DFT results

| Formula | Space group | Case | Functional | Remark | Result |
|---|---|---|---|---|---|
| PtBaN | P42/mmc, No. 131 | neutral interstitial oxygen, simulation box of 24 atoms | PBEsol | - | N(E) within ~0.4 eV of EF 0.322 states/eV per atom |
| Rh3YP | I4mm, No. 107 | neutral vacancy on the yttrium sublattice, simulation box of 25 atoms | GAM | - | N(E) within ~0.4 eV of EF 0.779 states/eV per atom |
| SnPd2Sr5 | Fmmm, No. 69 | neutral tin on the palladium site, simulation box of 32 atoms | rev-vdW-DF2 | - | N(E) within ~0.4 eV of EF 0.553 states/eV per atom |
| InPtPdCa2 | C2, No. 5 | - | BEEF-vdW | - | N(E) within ~0.4 eV of EF 0.423 states/eV per atom; mixing energy relative to Ca2Pt2In and Ca2Pd2In in the C2/c structure -1.825 meV/atom |
| Cu2SrO3 | Cmmm, No. 65 | hafnium dopant on a strontium site, site fraction 1/6 | r2SCAN | - | N(E) within ~0.4 eV of EF 0.323 states/eV per atom |
| MoTiS2Se2 | P3m1, No. 156 | neutral interstitial fluorine, simulation box of 24 atoms | rVV10 | doubtful: the cell, or its vacuum, may be too small for this result | N(E) within ~0.4 eV of EF 0.241 states/eV per atom |
| W3VS7Se | P3m1 | Sb substituting for Se, 1 in 4 | HSE06+D3(BJ) | - | N(E) within ~0.4 eV of EF 0.105 states/eV per atom; maximum site-projected spin moment 1.137 μB |
| GeSi9C2 | Pmm2 | Pb substituting for Si (site 2 of 9), 1 in 36 | LDA | - | N(E) within ~0.4 eV of EF 0.072 states/eV per atom |